Calculated properties

According to r2SCAN meta-GGA, the (110) tetragonal TiNb5Ir2 surface (P-4m2) (a half-occupied layer of TiNb termination above 2 Nb) has a mean in-plane tensile surface stress of 2.3 N/m.